Compound & Symmetry & Functional & Magnetization M [Bohr magnetons per atom] \\
\hline
tetragonal CsCuCl$_2$ (cesium copper chloride) & I$\bar{4}$m2 & r2SCAN+rVV10 & 0.00 \\
HfTiTcB2 & Pmc21 & DFT-r2SCAN & 0.00 \\
monoclinic CsAg$_3$Te$_2$ (cesium silver telluride) & C2/m & r2SCAN+rVV10 & 0.00 \\
cubic intermetallic BaPdIn & P2$_1$3 & DFT-r2SCAN & 0.00 \\
rhombohedral intermetallic Nb$_7$Mo$_2$Pd & R$\bar{3}$m & rev-vdW-DF2 & 0.00 \\
tetragonal sodium pertechnetate & P4/nbm & DFT-r2SCAN & 0.00 \\
tetragonal RbSc$_2$NTe$_2$ & P4/mmm & DFT-r2SCAN & 0.00 \\
orthorhombic NaScTi$_2$O$_6$ (sodium scandium titanium oxide) & Pmc2$_1$ & DFT-HSE06 & 0.00 \\
scrutinyite (lead dioxide) & - & DFT-HSE06 & 0.00 \\
YZn2Ge2 & P-3m1 & DFT-r2SCAN & 0.00 \\
tetragonal Rh$_2$H$_3$ (rhodium hydride) & P$\bar{4}$m2 & DFT-PBEsol & 0.00 \\
trigonal Hg$_3$TaF$_6$ (mercury tantalum fluoride) & P$\bar{3}$1m & r2SCAN+rVV10 & 0.00 \\
BaPdSn2Bi & I4mm & DFT-r2SCAN & 0.00 \\
orthorhombic Lu$_2$ScNiC$_4$ (lutetium scandium nickel carbide) & Immm & DFT-r2SCAN & 0.00 \\
YBO2Se & Cmc21 & DFT-r2SCAN & 0.00 \\
rhombohedral Ag$_5$Ge (silver germanide) & R32 & DFT-PBEsol & 0.00 \\
rhombohedral In$_3$OBr & R3m & DFT-r2SCAN & 0.00 \\
WGeSi & I4mm & DFT-r2SCAN & 0.00 \\
rhombohedral CuNbCl$_6$ (copper niobium chloride) & R3 & DFT-r2SCAN & 0.00 \\
TaNbO4Cl2 & P21/m & r2SCAN+rVV10 & 0.00 \\
hexagonal CaGaSi (calcium gallium silicide) & P$\bar{6}$m2 & DFT-r2SCAN & 0.00 \\
Na2NiRhGe2 & P-4m2 & DFT-PBEsol & 0.00 \\
VCrB2 & Amm2 & DFT-r2SCAN & 0.00 \\
tetragonal BaPbSc$_2$O$_5$ (barium lead scandium oxide) & P4mm & DFT-r2SCAN & 0.00 \\